Computed values

monoclinic In₂NbO₈Ta (No. 3) was studied in r2SCAN+rVV10 (remark: doubtful: it includes the strain energy of another functional's geometry), where its alloy formation enthalpy from the P2/c parent compounds InTaO₄ and InNbO₄ equals -0.191 meV per atom.